Relaxed structures from a DFT study of interstitial C at the Si core of the Frank partial of vacancy type in SiC (P63mc)

They can include metastable forms and reference structures, such as a clean host or a free molecule. Learned potentials proposed many of the starting structures, and made any amorphous part.

The defect in the perfect supercell (C385Si384, charge -2), relaxed in r2SCAN:
769
Lattice="15.992 -20.1532 0 15.992 20.1532 0 0 0 12.3107" pbc="T T T"
C 15.486 -18.502 0.044
C 10.652 -13.227 -0.001
C 8.881 -10.701 -0.001
C 14.219 -10.717 -0.001
Si 10.662 -10.081 -0.001
C 10.661 -8.189 -0.001
C 21.326 -8.185 -0.001
Si 7.109 -7.557 -0.001
Si 12.441 -7.565 -0.001
Si 23.1 -7.557 -0.001
C 7.109 -5.663 -0.001
C 12.439 -5.667 -0.001
C 17.768 -5.665 -0.001
C 23.098 -5.663 -0.001
Si 5.332 -5.036 -0.001
Si 10.663 -5.042 -0.001
Si 15.991 -5.045 -0.001
Si 21.321 -5.041 -0.001
Si 26.65 -5.041 0
C 5.335 -3.15 -0.001
C 10.664 -3.153 -0.001
C 15.991 -3.154 -0.001
C 21.318 -3.152 -0.001
C 26.643 -3.158 0
Si 3.556 -2.515 0
Si 14.215 -2.524 -0.001
Si 19.542 -2.522 -0.001
Si 24.869 -2.52 0
C 30.128 -0.698 0.005
C 3.572 -0.627 0
C 19.538 -0.627 -0.001
C 24.856 -0.629 0
Si 31.899 -0.077 0.009
Si 15.991 -0.004 -0.001
Si 21.315 -0.002 -0.001
Si 26.635 -0.002 0
C 5.38 1.897 -0.001
C 15.992 1.886 -0.001
C 21.31 1.887 -0.001
C 26.613 1.883 0
Si 7.14 2.524 -0.001
Si 12.447 2.518 -0.001
Si 17.767 2.518 -0.001
Si 23.088 2.517 0
C 12.449 4.413 -0.001
C 17.769 4.413 -0.001
C 23.089 4.413 0
Si 15.995 5.038 -0.001
Si 21.319 5.037 -0.001
Si 26.646 5.032 0
C 15.994 6.926 -0.001
C 21.319 6.927 -0.001
Si 14.218 7.558 -0.001
Si 19.545 7.558 -0.001
Si 24.875 7.555 0
C 14.217 9.452 -0.001
C 19.545 9.453 -0.001
Si 10.663 10.076 -0.001
Si 15.993 10.077 -0.001
Si 21.323 10.077 -0.001
C 10.662 11.963 -0.001
C 15.992 11.963 0
C 21.323 11.965 -0.001
Si 12.437 12.594 0
Si 17.769 12.598 -0.001
C 12.434 14.483 0
C 17.767 14.49 0
Si 15.989 15.118 0
C 15.981 17.001 0.001
Si 14.178 17.604 0.002
Si 13.314 -15.121 1.541
C 13.32 -13.229 1.536
Si 11.554 -12.601 1.534
Si 16.876 -12.63 1.509
C 11.547 -10.702 1.537
C 16.887 -10.709 1.538
C 22.217 -10.696 1.539
Si 7.996 -10.079 1.538
Si 13.333 -10.094 1.532
Si 18.657 -10.084 1.539
C 7.995 -8.189 1.538
C 13.328 -8.196 1.537
C 18.659 -8.189 1.538
C 23.99 -8.188 1.538
Si 9.774 -7.56 1.538
Si 15.105 -7.568 1.536
Si 20.433 -7.559 1.538
Si 25.765 -7.558 1.539
C 9.774 -5.664 1.538
C 15.103 -5.668 1.538
C 20.433 -5.663 1.538
C 25.762 -5.665 1.54
Si 7.997 -5.039 1.538
Si 13.328 -5.045 1.538
Si 18.655 -5.043 1.538
Si 23.986 -5.039 1.539
C 2.669 -3.155 1.538
C 8 -3.151 1.538
C 13.328 -3.154 1.538
C 18.654 -3.153 1.538
C 23.981 -3.153 1.54
Si 6.222 -2.516 1.538
Si 11.552 -2.522 1.538
Si 16.878 -2.523 1.538
Si 22.206 -2.521 1.539
Si 27.527 -2.524 1.542
C 0.898 -0.634 1.537
C 6.231 -0.623 1.539
C 11.554 -0.627 1.538
C 16.877 -0.627 1.538
C 22.198 -0.627 1.539
C 27.505 -0.639 1.546
Si 2.676 0.012 1.527
Si 8.004 0.002 1.539
Si 13.329 -0.003 1.538
Si 18.653 -0.003 1.538
Si 23.975 -0.002 1.54
Si 29.281 -0.004 1.542
C 8.021 1.89 1.542
C 13.333 1.886 1.538
C 18.652 1.886 1.538
C 23.965 1.886 1.541
Si 9.79 2.519 1.54
Si 15.107 2.518 1.538
Si 20.428 2.518 1.538
Si 25.744 2.515 1.542
C 9.792 4.415 1.539
C 15.108 4.413 1.538
C 20.429 4.414 1.538
C 25.748 4.412 1.541
Si 8.014 5.039 1.54
Si 13.333 5.037 1.538
Si 18.657 5.038 1.538
Si 23.982 5.036 1.539
C 8.008 6.929 1.539
C 13.332 6.926 1.538
C 18.656 6.927 1.538
C 23.981 6.926 1.539
Si 6.226 7.56 1.539
Si 11.555 7.558 1.538
Si 16.882 7.558 1.538
Si 22.21 7.557 1.538
C 11.553 9.452 1.538
C 16.881 9.452 1.538
C 22.208 9.453 1.538
Si 7.998 10.076 1.538
Si 13.328 10.076 1.538
Si 18.657 10.078 1.538
C 13.327 11.962 1.539
C 18.657 11.965 1.538
Si 15.104 12.597 1.539
Si 20.435 12.597 1.538
C 15.101 14.487 1.54
C 20.436 14.49 1.538
Si 13.319 15.106 1.544
Si 18.658 15.117 1.538
Si 16.882 17.636 1.541
Si 14.978 -17.68 1.572
C 15.038 -15.779 1.58
Si 18.738 -15.051 1.557
C 18.69 -13.178 1.56
C 29.301 -3.173 1.55
C 2.77 1.887 1.558
C 29.183 1.872 1.593
Si 4.514 2.525 1.565
C 4.511 4.423 1.561
Si 17.773 -17.62 3.033
Si 15.99 -20.148 3.064
C 15.993 -18.271 3.064
C 17.782 -15.726 3.054
Si 15.978 -15.133 3.052
C 10.654 -13.226 3.076
C 15.995 -13.237 3.07
C 21.341 -13.217 3.084
Si 14.22 -12.611 3.068
Si 19.558 -12.575 3.087
C 8.882 -10.701 3.077
C 14.217 -10.708 3.076
C 19.558 -10.684 3.085
Si 10.664 -10.083 3.075
Si 15.997 -10.091 3.071
Si 21.328 -10.072 3.079
C 10.661 -8.191 3.077
C 15.993 -8.194 3.076
C 21.326 -8.184 3.077
Si 7.108 -7.557 3.077
Si 12.441 -7.566 3.075
Si 17.768 -7.563 3.075
Si 23.1 -7.556 3.077
C 7.108 -5.663 3.077
C 12.439 -5.667 3.076
C 17.768 -5.665 3.077
C 23.098 -5.662 3.078
Si 5.331 -5.036 3.076
Si 10.663 -5.043 3.076
Si 15.991 -5.045 3.076
Si 21.32 -5.04 3.077
Si 26.649 -5.04 3.08
C 10.664 -3.153 3.077
C 15.991 -3.154 3.076
C 21.317 -3.152 3.078
C 26.642 -3.156 3.083
C 5.333 -3.15 3.077
Si 3.553 -2.513 3.077
Si 8.887 -2.52 3.077
Si 14.215 -2.524 3.076
Si 19.542 -2.522 3.077
Si 24.868 -2.52 3.08
C 3.561 -0.623 3.076
C 8.893 -0.626 3.077
C 14.216 -0.628 3.076
C 19.538 -0.627 3.077
C 24.855 -0.629 3.082
C 30.198 -0.627 3.075
Si 5.339 0.002 3.08
Si 10.667 -0.002 3.077
Si 15.991 -0.004 3.076
Si 21.314 -0.002 3.078
Si 26.632 0 3.082
C 5.38 1.887 3.097
C 10.676 1.887 3.078
C 15.993 1.886 3.076
C 21.309 1.887 3.078
C 26.596 1.885 3.1
Si 7.138 2.521 3.088
Si 12.448 2.518 3.077
Si 17.767 2.518 3.076
Si 23.086 2.518 3.08
Si 28.366 2.517 3.102
C 7.142 4.417 3.086
C 12.45 4.413 3.077
C 17.768 4.413 3.076
C 23.088 4.414 3.078
C 28.398 4.412 3.088
Si 5.365 5.044 3.09
Si 10.673 5.038 3.078
Si 15.995 5.038 3.076
Si 21.318 5.037 3.077
Si 26.64 5.035 3.082
C 10.671 6.927 3.077
C 15.994 6.926 3.077
C 21.318 6.927 3.077
Si 8.892 7.559 3.077
Si 14.219 7.558 3.076
Si 19.545 7.558 3.077
Si 24.875 7.556 3.077
C 8.89 9.454 3.077
C 14.217 9.452 3.077
C 19.544 9.453 3.077
Si 10.664 10.076 3.077
Si 15.993 10.078 3.077
Si 21.322 10.077 3.077
C 10.662 11.963 3.078
C 15.993 11.964 3.078
C 21.322 11.965 3.077
Si 12.437 12.594 3.08
Si 17.769 12.599 3.077
C 12.433 14.482 3.083
C 17.768 14.49 3.077
Si 15.989 15.118 3.078
C 15.988 17 3.078
Si 14.209 17.636 3.075
Si 15.106 -17.636 4.609
C 15.104 -15.743 4.616
Si 13.323 -15.125 4.612
Si 18.658 -15.119 4.607
C 13.326 -13.231 4.614
C 18.666 -13.224 4.615
Si 11.552 -12.603 4.614
Si 16.881 -12.608 4.607
C 11.55 -10.704 4.615
C 16.885 -10.705 4.614
C 22.22 -10.696 4.617
Si 7.997 -10.079 4.616
Si 13.331 -10.087 4.613
Si 18.659 -10.077 4.617
C 7.996 -8.189 4.616
C 13.327 -8.193 4.615
C 18.657 -8.186 4.617
C 23.99 -8.187 4.616
Si 9.775 -7.561 4.615
Si 15.105 -7.566 4.614
Si 20.433 -7.558 4.615
Si 25.765 -7.557 4.617
C 9.774 -5.665 4.615
C 15.103 -5.667 4.615
C 20.432 -5.663 4.616
C 25.761 -5.665 4.618
Si 7.997 -5.04 4.615
Si 13.328 -5.045 4.615
Si 18.655 -5.042 4.615
Si 23.985 -5.039 4.617
C 7.999 -3.152 4.615
C 13.328 -3.154 4.615
C 18.654 -3.152 4.615
C 23.98 -3.152 4.619
C 29.313 -3.151 4.618
C 2.665 -3.149 4.616
Si 6.221 -2.518 4.616
Si 11.552 -2.523 4.615
Si 16.878 -2.523 4.615
Si 22.205 -2.52 4.617
Si 27.537 -2.516 4.617
C 0.887 -0.624 4.615
C 6.229 -0.627 4.618
C 11.556 -0.628 4.615
C 16.876 -0.627 4.615
C 22.197 -0.626 4.618
C 27.531 -0.624 4.617
Si 2.664 0.01 4.61
Si 8.004 -0.001 4.617
Si 13.33 -0.004 4.615
Si 18.651 -0.003 4.616
Si 23.974 0 4.62
Si 29.314 0.005 4.615
C 2.668 1.896 4.603
C 8.022 1.886 4.622
C 13.336 1.886 4.615
C 18.649 1.886 4.615
C 23.959 1.887 4.624
C 29.305 1.889 4.62
Si 4.45 2.52 4.613
Si 9.79 2.518 4.619
Si 15.108 2.518 4.615
Si 20.424 2.518 4.616
Si 25.734 2.519 4.627
C 4.455 4.417 4.614
C 9.793 4.414 4.619
C 15.11 4.413 4.615
C 20.427 4.414 4.615
C 25.744 4.415 4.621
Si 8.016 5.04 4.62
Si 13.335 5.038 4.615
Si 18.655 5.038 4.615
Si 23.978 5.038 4.619
C 8.01 6.93 4.618
C 13.333 6.926 4.615
C 18.655 6.927 4.616
C 23.981 6.928 4.616
Si 6.23 7.561 4.618
Si 11.557 7.559 4.615
Si 16.881 7.559 4.616
Si 22.209 7.558 4.616
C 11.555 9.453 4.615
C 16.881 9.453 4.616
C 22.209 9.453 4.616
Si 8.001 10.078 4.616
Si 13.329 10.077 4.616
Si 18.657 10.078 4.616
C 13.328 11.963 4.617
C 18.657 11.965 4.616
Si 15.104 12.598 4.617
Si 20.434 12.598 4.616
C 15.102 14.49 4.617
C 20.434 14.491 4.615
Si 13.324 15.117 4.617
Si 18.656 15.119 4.616
Si 16.878 17.641 4.616
C 15.991 -18.266 6.157
Si 17.773 -17.634 6.156
C 17.775 -15.738 6.153
Si 15.989 -15.124 6.154
C 10.657 -13.228 6.154
C 15.996 -13.23 6.153
C 21.333 -13.223 6.153
Si 14.218 -12.606 6.154
Si 19.548 -12.599 6.153
C 8.883 -10.701 6.154
C 14.217 -10.705 6.154
C 19.552 -10.699 6.153
Si 10.664 -10.083 6.154
Si 15.996 -10.087 6.153
Si 21.325 -10.076 6.154
C 10.662 -8.191 6.154
C 15.992 -8.192 6.154
C 21.323 -8.186 6.154
Si 7.108 -7.557 6.154
Si 12.441 -7.564 6.154
Si 17.767 -7.559 6.154
Si 23.099 -7.557 6.155
C 7.108 -5.663 6.154
C 12.439 -5.667 6.154
C 17.767 -5.663 6.154
C 23.096 -5.663 6.155
Si 5.33 -5.036 6.154
Si 10.663 -5.043 6.154
Si 15.991 -5.044 6.154
Si 21.32 -5.04 6.155
Si 26.651 -5.037 6.156
C 5.331 -3.15 6.154
C 10.665 -3.154 6.154
C 15.991 -3.153 6.154
C 21.316 -3.152 6.155
C 26.647 -3.15 6.156
Si 3.551 -2.511 6.155
Si 8.888 -2.521 6.154
Si 14.215 -2.524 6.154
Si 19.541 -2.522 6.155
Si 24.871 -2.518 6.156
C 3.556 -0.619 6.154
C 8.895 -0.628 6.153
C 14.216 -0.628 6.154
C 19.536 -0.627 6.155
C 24.865 -0.624 6.156
C 30.202 -0.623 6.158
Si 0.001 0.004 6.158
Si 5.333 0.003 6.153
Si 10.669 -0.003 6.154
Si 15.991 -0.003 6.154
Si 21.311 -0.001 6.155
Si 26.646 0.003 6.157
C 5.343 1.89 6.152
C 10.682 1.885 6.153
C 15.992 1.886 6.154
C 21.303 1.887 6.155
C 26.636 1.89 6.156
Si 7.12 2.52 6.153
Si 12.451 2.518 6.154
Si 17.766 2.518 6.155
Si 23.077 2.519 6.156
Si 28.425 2.519 6.159
C 7.123 4.416 6.153
C 12.453 4.413 6.154
C 17.768 4.413 6.155
C 23.082 4.415 6.155
C 28.421 4.413 6.154
Si 5.337 5.038 6.153
Si 10.678 5.039 6.154
Si 15.995 5.038 6.154
Si 21.315 5.039 6.155
Si 26.647 5.034 6.155
C 10.673 6.928 6.154
C 15.994 6.926 6.154
C 21.317 6.928 6.154
Si 8.896 7.561 6.154
Si 14.219 7.558 6.154
Si 19.544 7.559 6.154
Si 24.876 7.555 6.154
C 8.893 9.455 6.154
C 14.218 9.452 6.155
C 19.544 9.453 6.155
Si 10.666 10.078 6.154
Si 15.993 10.078 6.155
Si 21.322 10.077 6.154
C 10.664 11.965 6.155
C 15.993 11.965 6.155
C 21.322 11.966 6.154
Si 12.439 12.598 6.155
Si 17.769 12.599 6.155
C 12.436 14.49 6.156
C 17.768 14.491 6.155
Si 15.99 15.12 6.156
C 15.99 17.004 6.156
Si 14.212 17.64 6.157
Si 15.106 -17.639 7.71
C 15.104 -15.743 7.689
Si 13.323 -15.124 7.697
Si 18.657 -15.119 7.702
C 13.326 -13.23 7.693
C 18.666 -13.224 7.691
Si 11.552 -12.602 7.695
Si 16.882 -12.604 7.698
C 11.549 -10.703 7.694
C 16.885 -10.703 7.692
C 22.22 -10.695 7.69
Si 7.996 -10.078 7.693
Si 13.331 -10.086 7.695
Si 18.659 -10.076 7.69
C 7.995 -8.189 7.693
C 13.327 -8.193 7.693
C 18.657 -8.185 7.691
C 23.99 -8.187 7.693
Si 9.775 -7.56 7.693
Si 15.105 -7.566 7.694
Si 20.433 -7.558 7.693
Si 25.765 -7.557 7.693
C 9.774 -5.665 7.693
C 15.104 -5.667 7.693
C 20.432 -5.662 7.693
C 25.762 -5.664 7.693
Si 7.997 -5.04 7.693
Si 13.328 -5.045 7.693
Si 18.655 -5.042 7.694
Si 23.985 -5.038 7.693
C 2.665 -3.15 7.694
C 8 -3.152 7.692
C 13.328 -3.154 7.693
C 18.654 -3.152 7.694
C 23.98 -3.152 7.693
C 29.314 -3.15 7.696
Si 6.221 -2.518 7.692
Si 11.552 -2.523 7.693
Si 16.878 -2.523 7.693
Si 22.205 -2.52 7.693
Si 27.537 -2.515 7.696
C 0.889 -0.624 7.7
C 6.23 -0.627 7.688
C 11.556 -0.628 7.693
C 16.876 -0.627 7.693
C 22.198 -0.626 7.692
C 27.532 -0.623 7.696
Si 2.665 0.011 7.699
Si 8.005 -0.001 7.689
Si 13.33 -0.004 7.693
Si 18.651 -0.003 7.694
Si 23.976 0.001 7.692
Si 29.316 0.007 7.702
C 2.67 1.898 7.705
C 8.026 1.886 7.682
C 13.335 1.886 7.693
C 18.649 1.886 7.694
C 23.961 1.888 7.688
C 29.306 1.891 7.696
Si 4.451 2.52 7.692
Si 9.792 2.519 7.687
Si 15.108 2.518 7.693
Si 20.424 2.519 7.694
Si 25.739 2.519 7.688
C 4.456 4.417 7.692
C 9.794 4.414 7.688
C 15.11 4.413 7.693
C 20.427 4.414 7.694
C 25.743 4.415 7.688
Si 8.017 5.04 7.686
Si 13.335 5.038 7.693
Si 18.655 5.038 7.694
Si 23.977 5.038 7.691
C 8.011 6.93 7.689
C 13.333 6.926 7.693
C 18.655 6.927 7.693
C 23.98 6.928 7.693
Si 6.23 7.562 7.688
Si 11.557 7.559 7.693
Si 16.881 7.559 7.693
Si 22.209 7.558 7.693
C 11.555 9.453 7.693
C 16.881 9.453 7.693
C 22.209 9.453 7.693
Si 8.001 10.078 7.692
Si 13.329 10.077 7.693
Si 18.657 10.078 7.694
C 13.329 11.963 7.693
C 18.657 11.966 7.694
Si 15.104 12.599 7.694
Si 20.434 12.598 7.693
C 15.102 14.491 7.695
C 20.434 14.491 7.694
Si 13.324 15.118 7.695
Si 18.656 15.119 7.694
Si 16.878 17.642 7.697
Si 15.989 -20.143 9.25
C 15.996 -18.275 9.248
C 10.652 -13.224 9.232
C 15.996 -13.228 9.232
C 21.342 -13.216 9.222
Si 14.218 -12.607 9.239
Si 19.559 -12.574 9.218
C 8.881 -10.7 9.232
C 14.217 -10.705 9.232
C 19.558 -10.683 9.222
Si 10.662 -10.081 9.233
Si 15.997 -10.09 9.236
Si 21.328 -10.072 9.229
C 10.661 -8.19 9.231
C 15.993 -8.193 9.232
C 21.327 -8.183 9.231
Si 7.108 -7.557 9.232
Si 12.441 -7.565 9.233
Si 17.768 -7.562 9.232
Si 23.101 -7.556 9.232
C 7.108 -5.663 9.232
C 12.439 -5.667 9.232
C 17.768 -5.664 9.232
C 23.098 -5.662 9.232
Si 5.331 -5.036 9.232
Si 10.663 -5.043 9.232
Si 15.991 -5.045 9.232
Si 21.32 -5.04 9.232
Si 26.65 -5.039 9.231
C 5.334 -3.15 9.232
C 10.664 -3.153 9.232
C 15.991 -3.154 9.232
C 21.317 -3.152 9.232
C 26.644 -3.154 9.23
Si 3.554 -2.513 9.232
Si 8.887 -2.52 9.231
Si 14.215 -2.524 9.232
Si 19.542 -2.522 9.232
Si 24.869 -2.519 9.231
C 3.563 -0.626 9.23
C 8.893 -0.626 9.23
C 14.216 -0.628 9.232
C 19.538 -0.626 9.232
C 24.858 -0.627 9.23
C 30.2 -0.625 9.242
Si 5.341 0.002 9.226
Si 10.667 -0.002 9.23
Si 15.991 -0.003 9.232
Si 21.314 -0.002 9.232
Si 26.636 0.003 9.232
C 5.392 1.887 9.202
C 10.676 1.887 9.229
C 15.992 1.886 9.233
C 21.309 1.887 9.232
C 26.605 1.887 9.215
Si 7.145 2.521 9.215
Si 12.448 2.518 9.231
Si 17.767 2.518 9.233
Si 23.086 2.518 9.231
Si 28.383 2.521 9.222
C 7.145 4.417 9.219
C 12.45 4.413 9.231
C 17.768 4.413 9.233
C 23.088 4.414 9.232
C 28.393 4.417 9.218
Si 5.367 5.045 9.216
Si 10.674 5.038 9.23
Si 15.995 5.038 9.232
Si 21.318 5.038 9.232
Si 26.637 5.036 9.226
C 10.671 6.927 9.231
C 15.994 6.926 9.232
C 21.318 6.927 9.232
Si 8.892 7.559 9.23
Si 14.219 7.558 9.232
Si 19.545 7.559 9.232
Si 24.875 7.557 9.232
C 8.89 9.454 9.231
C 14.217 9.452 9.232
C 19.544 9.453 9.232
Si 10.664 10.076 9.232
Si 15.993 10.078 9.232
Si 21.322 10.077 9.232
C 10.662 11.963 9.232
C 15.993 11.964 9.232
C 21.322 11.965 9.232
Si 12.438 12.594 9.231
Si 17.769 12.599 9.233
C 12.433 14.483 9.229
C 17.768 14.491 9.233
Si 15.99 15.12 9.235
C 15.989 17.004 9.236
Si 14.21 17.639 9.239
Si 17.775 -17.621 9.285
C 17.781 -15.724 9.255
Si 15.974 -15.123 9.251
C 15.016 -15.728 10.711
Si 18.74 -15.05 10.747
C 18.691 -13.177 10.745
C 2.808 1.878 10.732
C 29.224 1.89 10.73
Si 4.532 2.524 10.734
C 4.516 4.423 10.743
Si 15.068 -17.634 10.78
Si 13.3 -15.105 10.76
C 13.312 -13.216 10.772
Si 11.549 -12.595 10.774
Si 16.876 -12.629 10.796
C 11.545 -10.698 10.771
C 16.887 -10.708 10.769
C 22.217 -10.696 10.769
Si 7.996 -10.078 10.771
Si 13.332 -10.093 10.776
Si 18.657 -10.084 10.768
C 7.995 -8.189 10.771
C 13.328 -8.195 10.771
C 18.659 -8.189 10.77
C 23.99 -8.188 10.771
Si 9.774 -7.56 10.771
Si 15.105 -7.567 10.772
Si 20.433 -7.559 10.771
Si 25.765 -7.558 10.771
C 9.774 -5.664 10.771
C 15.103 -5.667 10.771
C 20.433 -5.663 10.771
C 25.762 -5.665 10.771
Si 7.997 -5.039 10.771
Si 13.328 -5.045 10.771
Si 18.655 -5.043 10.771
Si 23.986 -5.039 10.771
C 2.668 -3.152 10.772
C 8 -3.151 10.77
C 13.327 -3.154 10.771
C 18.654 -3.153 10.771
C 23.981 -3.152 10.771
C 29.302 -3.172 10.764
Si 6.221 -2.516 10.77
Si 11.551 -2.522 10.771
Si 16.878 -2.523 10.771
Si 22.206 -2.52 10.771
Si 27.531 -2.519 10.771
C 0.896 -0.621 10.783
C 6.23 -0.623 10.768
C 11.554 -0.627 10.77
C 16.877 -0.627 10.771
C 22.198 -0.627 10.771
C 27.514 -0.632 10.768
Si 2.684 0.012 10.78
Si 8.004 0.002 10.768
Si 13.329 -0.003 10.771
Si 18.653 -0.003 10.771
Si 23.976 -0.001 10.771
Si 29.294 0.014 10.775
C 8.022 1.89 10.765
C 13.333 1.886 10.771
C 18.652 1.886 10.771
C 23.965 1.886 10.769
Si 9.79 2.519 10.768
Si 15.106 2.518 10.771
Si 20.428 2.518 10.771
Si 25.745 2.515 10.768
C 9.793 4.415 10.769
C 15.108 4.413 10.771
C 20.429 4.413 10.771
C 25.748 4.412 10.769
Si 8.015 5.039 10.767
Si 13.333 5.038 10.771
Si 18.657 5.038 10.771
Si 23.982 5.036 10.771
C 8.008 6.929 10.768
C 13.332 6.926 10.771
C 18.656 6.927 10.771
C 23.981 6.927 10.771
Si 6.226 7.56 10.768
Si 11.555 7.558 10.771
Si 16.882 7.558 10.771
Si 22.21 7.557 10.771
C 11.553 9.452 10.771
C 16.881 9.452 10.771
C 22.209 9.453 10.771
Si 7.998 10.077 10.77
Si 13.328 10.077 10.771
Si 18.657 10.078 10.771
C 13.327 11.963 10.771
C 18.657 11.965 10.771
Si 15.104 12.597 10.771
Si 20.435 12.598 10.771
C 15.101 14.487 10.771
C 20.435 14.49 10.771
Si 13.32 15.107 10.768
Si 18.657 15.118 10.772
Si 16.882 17.643 10.774
C 16.445 -17.406 12.17
C 18.03 -15.586 12.306
Si 16.08 -15.526 12.294
C 16.013 -13.288 12.309
C 21.339 -13.22 12.309
Si 14.258 -12.643 12.308
Si 19.555 -12.586 12.308
C 19.555 -10.69 12.309
Si 15.996 -10.097 12.309
Si 21.325 -10.075 12.309
C 15.993 -8.195 12.309
Si 17.768 -7.565 12.309
Si 8.887 -2.519 12.309
C 8.892 -0.625 12.309
C 14.216 -0.627 12.309
Si 5.343 0.009 12.309
Si 10.666 -0.002 12.309
C 10.675 1.887 12.309
Si 28.399 2.511 12.305
Si 2.146 2.682 12.286
C 7.141 4.418 12.309
C 28.408 4.414 12.309
Si 5.358 5.04 12.308
Si 10.673 5.038 12.309
C 10.669 6.927 12.309
Si 8.89 7.558 12.309
C 8.889 9.453 12.309
